formula, case, method, remark, "valence-band-edge shift from the wurtzite phase, referenced to the anions [eV]", "shift of the conduction band minimum from its wurtzite-phase value, referenced to the anions [eV]"
Sc-doped zinc-blende AlN (12.5% of cations replaced), "zero external stress, random alloy modelled by one Al42Sc6N48 SQS", HSE06 on r2SCAN+rVV10 geometries, not checked against measurements, -0.24, -1.21